compound; case; method; shortest bond from adsorbate O to surface Pt [Å]
Pt(111) with adsorbed O2 and no other surface species or termination layer; coverage 0.94 × 10¹⁴ cm⁻², molecular state; RPBE; 2.03